DFT results

MS2 run on pyrochlore Sn2Ta2O7 finished: calculated least direct gap = 1.69 eV
r2SCAN run on hausmannite (Mn3O4) finished: calculated least direct gap = 1.18 eV